DFT results

According to transition-state theory on optB88-vdW//r2SCAN+rVV10, the reaction O-H* + AlMe2(OiPr) → O-AlMe(OiPr)* + CH4 (AlMe2(OiPr) = isopropoxodimethylaluminium) at a full inhibitor layer of bis(dimethylamino)dimethylsilane (bound by SiMe2(NMe2)2 + H* → SiC4H12N* + C2H7N; 2.1 per nm²) on amorphous SiO2 film surface with an areal OH density of 4.1/nm² (10 Pa gas pressure, 1.45 nm² cell) (remark: not checked against measurements; one patch of a glass that a learned potential made; the slab has a lower form; with estimated vibrations) has a log10 of the net rate per site in s⁻¹ at 150 °C, ignoring competing reactions of -0.8.

At the transition-state theory on r2SCAN+rVV10 level, the reaction O-H* + HfCp(OMe)3 → O-Hf(C5H5)(OMe)2* + MeOH (HfCp(OMe)3 = (cyclopentadienyl)trimethoxohafnium) at a full inhibitor layer of bis(dimethylamino)dimethylsilane (bound by SiMe2(NMe2)2 + H* → SiC4H12N* + C2H7N; 1.7 per nm²) on amorphous HfO2 with 6.7 OH per nm² (1.19 nm² cell, gas at 10 Pa) (remark: not checked against measurements; from a constrained structure, not a true saddle; includes a rearrangement of the surface; one patch of a glass that a learned potential made; the top may be a constrained point on the way into the layer; with estimated vibrations) shows a log10 of the net rate per site in s⁻¹ at 150 °C, ignoring competing reactions of -6.5, a log10 of the net rate per site in s⁻¹ at 250 °C, ignoring competing reactions of -6.5 and a log10 of the net rate per site in s⁻¹ at 350 °C, ignoring competing reactions of -6.5.

At the r2SCAN+rVV10 level, the reaction MoO2Br2 → MoO2Br* + Br* at a full inhibitor layer of acetylacetone (enol) (bound by Hacac → C5H7O2* + ½ H2; 3.3 per nm²) on bare Mo(110) slab (lateral cell area: 1.54 nm²) (remark: not checked against measurements; from a constrained structure, not a true saddle; the inhibitors move aside, over an unknown barrier; the top may be a constrained point on the way into the layer) shows an apparent activation energy relative to the separated reactants of 1.00 eV.

At the r2SCAN+rVV10 level, the reaction Ru(C6H6)(chd) → C12H13Ru* + H* (by C-H scission; Ru(C6H6)(chd) = (benzene)(1,3-cyclohexadiene)ruthenium) at a full inhibitor layer of aniline (bound by aniline → C6H6N* + ½ H2; 5.4 per nm²), less one molecule per cell, on bare Cu(111) (1.48 nm² cell) (remark: not checked against measurements; a higher saddle may lie on the way; an unconfirmed saddle) shows an apparent activation energy relative to the separated reactants of 3.17 eV, an activation barrier relative to the adsorbed state of 3.86 eV and a ΔETS, inhibited minus uninhibited surface, each at its best site of 3.19 eV.

At the rev-vdW-DF2//r2SCAN+rVV10 level, the reaction Mo(cht)(CO)3 → Mo(cht)(CO)2* + CO* (and then CO leaves to the gas; Mo(cht)(CO)3 = tricarbonyl(cycloheptatriene)molybdenum) at a full inhibitor layer of pyridine (bound by pyridine → C5H4N* + ½ H2; 4.5 per nm²), less one molecule per cell, on bare TiN(100) slab (lateral cell area: 1.78 nm²) (remark: not checked against measurements) shows a reaction energy from the separated reactants to the adsorbed products of 1.10 eV and a reaction energy from the separated reactants to the separated products of 0.88 eV.

At the optB88-vdW//r2SCAN+rVV10 level, the reaction Al(iBu)3 → Al(iBu)2* + iBu* (Al(iBu)3 = triisobutylaluminium) at a full inhibitor layer of butanethiol (bound by BuSH → C4H9S* + ½ H2; 6.1 per nm²), less one molecule per cell, on bare W(110) slab (lateral cell area: 1.48 nm²) (remark: not checked against measurements; from a constrained structure, not a true saddle; the inhibitors move aside, over an unknown barrier; the reference layer relaxed to a lower form) shows an apparent activation energy relative to the separated reactants of 5.94 eV, an activation barrier relative to the adsorbed state of 6.96 eV and a ΔETS, inhibited minus uninhibited surface, each at its best site of 8.50 eV.

At the transition-state theory on HSE06-D3(BJ)//r2SCAN+rVV10 level, the reaction O-[C4H12NSi]* + Mo(NtBu)2(NMe2)2 → O-Mo(NtBu)2(NMe2)* + [C4H12NSi]NMe2 (Mo(NtBu)2(NMe2)2 = bis(tert-butylimido)bis(dimethylamido)molybdenum) at a full inhibitor layer of bis(dimethylamino)dimethylsilane (bound by SiMe2(NMe2)2 + H* → SiC4H12N* + C2H7N; 1.8 per nm²), less one molecule per cell, on amorphous Al2O3 film surface with an areal OH density of 7.2/nm² (10 Pa gas pressure, 1.11 nm² cell) (remark: not checked against measurements; an unconfirmed saddle; crowded by its periodic images; one patch of a glass that a learned potential made; other bonds change too; the slab has a lower form; with estimated vibrations) shows a log10 of the net rate per site in s⁻¹ at 150 °C, ignoring competing reactions of -12.8, a log10 of the net rate per site in s⁻¹ at 250 °C, ignoring competing reactions of -11.5 and a log10 of the net rate per site in s⁻¹ at 350 °C, ignoring competing reactions of -10.7.

At the HSE06-D3(BJ)//r2SCAN+rVV10 level, the reaction Ru(tmm)(CO)3 → Ru(tmm)(CO)2* + CO (Ru(tmm)(CO)3 = tricarbonyl(trimethylenemethane)ruthenium) on Si(100)-(2×1), with one OH and one H on each dimer, and every OH on the same side of the row (1.18 nm² cell) (remark: not checked against measurements) shows a reaction energy from the separated reactants to the adsorbed products of 0.67 eV, a reaction energy from the separated reactants to the separated products of 0.93 eV and an energy cost of desorbing the volatile by-product of 0.26 eV.